Within PBE0-D3(BJ)//ωB97X-D3(BJ), the gas-phase dissociative electron attachment e⁻ + Nb(iPr)Cl4 → Nb(iPr)Cl3 + Cl⁻ (remark: not checked against measurements) is found to have a thermochemical threshold energy at 0 K of -0.38 eV.
Within r²SCAN-D4//ωB97X-D3(BJ), the gas-phase ion-pair formation e⁻ + Hf(NHMe)(NMe2)3 → Hf(NHMe)(NMe2)2⁺ + NMe2⁻ + e⁻ (remark: not checked against measurements) is found to have a thermochemical threshold energy at 0 K of 8.74 eV.
the gas-phase dissociative ionization e⁻ + Al(NMe2)2 → Al(NMe2) + NMe2⁺ (rearranged) + 2 e⁻ was studied in PBE0-D3(BJ)//ωB97X-D3(BJ) (remark: not checked against measurements), where its thermochemical threshold energy at 0 K equals 7.86 eV.
the gas-phase dissociative ionization e⁻ + CoCp(PF3) → CoCp + PF3⁺ + 2 e⁻ was studied in B2GP-PLYP-D3(BJ)//ωB97X-D3(BJ) (remark: not checked against measurements), where its thermochemical threshold energy at 0 K equals 13.27 eV.